formula & space group & method & remark & bulk elastic modulus [GPa] \\
\hline
Fe2PdPt5 & I4/mmm & DFT-LDA & not the ground state & 266 \\
RuCu5 & Pm & DFT (PBEsol) & - & 191 \\
TaIrCo & P63/mmc & GAM & - & 266 \\
MgInSnBi & P4mm & DFT (PBEsol) & - & 48 \\
AlS & Fm-3m & PET-OMat-S (machine-learned potential) & - & 89 \\
Co3Ni4Al7 & P4mm & EAM (force field) & - & 114 \\
YMnVSi2 & I-4m2 & DFT (PBEsol) & doubtful & 132 \\
Pt2CoNi4Al7 & Pm & SevenNet-l3i5 (machine-learned potential) & doubtful: it relaxed to a cell whose proportions differ from the given one's by over 8% & 161 \\
BaSrAg6In & P3m1 & DFT (PBEsol) & - & 58 \\
ordered Cd0.8Zn0.2S0.6Se0.4 & Cm & Stillinger-Weber (force field) & - & 62 \\
Zr2MoGe2 & P4/mbm & PET-OMat-S (machine-learned potential) & - & 147 \\
TaTi3Mo2 & P4/mmm & DFT (PBEsol) & - & 162 \\